formula, system, method, remark, stable charge across the gap of Ge [e]
Ge dangling bond with two Ge and one O back bonds near the Ge(001)/Al2O3 interface, 0.8 Å into the germanium from its upper (001) interface with Al2O3 (interface 1), TASK, one site in one model; shallow levels aren't counted, -1
Ge dangling bond (backed by three Ge) with added H near the interface of GeO2 on Ge(001) (model 2), 2.3 angstroms inside the germanium from interface 1, HSE, one site in one model; shallow levels aren't counted; a lower structure may be missing, 0.00